{"compound": "the reaction O2* → 2 O* on Ru(10-15) precovered with 2.2 tmm per nm²", "system": "1.35 nm² cell, tmm: trimethylenemethane", "method": "harmonic transition-state theory on RPBE//rev-vdW-DF2", "remark": "counts from the reactant's rearranged layer; the search may have missed a lower arrangement of the layer; any barrier to entering the layer is left out; no saddle was found on the path", "log10 of the reactive sticking coefficient at 300 °C, neglecting site blocking by the layer": 0.0}
{"compound": "α-Al2O3", "space_group": "R-3c", "system": "C on Al's site next to Ga on Al's site, charge +3, spin 1, about C1 symmetry, nucleus: O with 4 Al at 1.89 to 2.05 Å, 4.49 Å from the atom with the most spin", "method": "r²SCAN on HSE06 geometries", "C_Q(¹⁷O) [MHz]": -2.29, "∫(ρ↑ − ρ↓) dV over the atom's Voronoi cell [electrons]": 0.239}
{"compound": "monoclinic ZrO2", "method": "HSE06 (partly with r²SCAN force constants) + 3- and 4-phonon and isotope scattering", "remark": "not checked against measurements; the host's anharmonic force constants fit less well than usual", "mean phonon relaxation rate 1/τ (T = 300 K, f = 1.5 THz) [ns⁻¹]": 54, "mean phonon relaxation rate 1/τ (T = 300 K, f = 3 THz) [ns⁻¹]": 170}
{"compound": "fluorinated monoclinic HfO2(-111) surface with 18.3 F atoms per nm²", "system": "recoil ejection of HfF from the surface, kick along the outward normal to the group HfF as a whole with ligands that it shared with its neighbours, which has 3 Hf-O, 3 Hf-F and 1 F-Hf bonds to the surface and whose Hf lies 2.23 Å below the highest atom, 1.31 nm² cell at 0 K, one trajectory after a recoil of 22.28 eV, the departing fragment being the kicked atoms with any ligands that hung on them, less any that have broken away", "method": "r²SCAN molecular dynamics", "departing fragment's kinetic energy normal to the surface at 12.83 fs [eV]": 19.88, "departing fragment's kinetic energy normal to the surface at 23.14 fs [eV]": 17.54, "departing fragment's kinetic energy normal to the surface at 36.39 fs [eV]": 15.12, "departing fragment's kinetic energy normal to the surface at 50.23 fs [eV]": 12.84, "departing fragment's kinetic energy normal to the surface at 65.19 fs [eV]": 9.94, "departing fragment's kinetic energy normal to the surface at 82.41 fs [eV]": 6.58}